First-principles data

1. SnGe3 (space group P1): HSE06 computed HOMO-LUMO energy gap ΔE_HL 0.025 eV
2. ZrPtSi (space group Pnma), neutral Zr vacancy, 24-atom cell: r2SCAN computed HOMO-LUMO energy gap ΔE_HL 0.000 eV
3. Sn4Ge7Si (space group No. 156), neutral Ge antisite on the Sn site (site 1 of 4), 36-atom supercell: MS2 computed HOMO-LUMO energy gap ΔE_HL 0.000 eV
4. Pb3S2Se (space group No. 164), substitutional Sb impurity at the Pb site (next to 6 S), substituted fraction x = 1/12: PBEsol computed HOMO-LUMO energy gap ΔE_HL 0.000 eV
5. Sb2STe2 (space group No. 1), substitutional Sn impurity at the Sb site (site 4 of 6), substituted fraction x = 1/12: PBE+D3(BJ) computed HOMO-LUMO energy gap ΔE_HL 0.000 eV
6. YSc2AlN4 (space group No. 160): PBE computed HOMO-LUMO energy gap ΔE_HL 0.148 eV
7. Na3VO4 (space group No. 121), substitutional Zr impurity at the vanadium site, substituted fraction x = 1/4: PBE0+D3(BJ) computed HOMO-LUMO energy gap ΔE_HL 0.000 eV, net spin magnetic moment per cell 1 μB, largest atomic spin magnetic moment 0.241 μB
8. rock-salt CdS (space group Fm-3m), Mn substituting for Cd, 1 in 16: LDA (remark: doubtful: the moment doesn't fit the electron count, so bands are partly filled on this k-mesh) computed HOMO-LUMO energy gap ΔE_HL 0.000 eV